At the PBE+D4 level, HgAs2O6 (P-31m) (+2.25% biaxial strain in the (0001) plane) (remark: without LO-TO splitting) shows a top zone-centre optical mode of 676 cm^-1.
At the GFN1-xTB (tight binding) level, fcc copper shows a relative total energy (P63/mmc phase taken as zero) of -3.79 meV/atom.
According to revTPSS, Ca2TiSnO6 (Pmm2) (remark: doubtful: it includes the strain energy of another functional's geometry) has an E_form of -2.66 eV/atom.
According to SevenNet-l3i5 (machine-learned potential), Ta2NbP3 (P-62m) has a lowest zone-center optical phonon frequency (negative if imaginary) of 110.1 cm^-1.
According to PBEsol, ScCuTe2 (P3m1) (remark: doubtful: the gap is so narrow that the bands may be inverted) has a mh* (harmonic average over directions) of 0.205 m_0.
According to PBEsol, ordered Mg0.5Zn0.5S0.5Se0.5 (P3m1) (ε_biax = +3% in the (0001) plane) has a calculated minimum vertical band gap of 1.406 eV.
According to HSE06@PBE, MgZnTe2 (P-4m2) (+3% biaxial strain in the (001) plane, other dimensions held) has a calculated minimum vertical band gap of 2.122 eV.
According to PET-OMat-S (machine-learned potential), BaGa2H2 (P-3m1) has an E_form of -0.43 eV/atom.